Computed values

At the RPBE level, a single adatom of Ru on Co(0001) with one quarter of its top-layer sites taken by Al (remark: the added element's arrangement is assumed) shows a nearest-neighbour distance to Co at the preferred adsorption site of 2.38 Å, an adsorption height at the most stable site, measured from the clean surface's topmost atom of 1.52 Å, a q_Bader at the most stable adsorption site of -0.17 e and an absolute Hirshfeld spin moment of the adatom at its most stable site of 2.13 μB.